Simulation summary

## CsMgSb [P4/nmm]
PET-OMat-S+D3(BJ) (machine-learned potential) results
formation energy: -0.6 eV/atom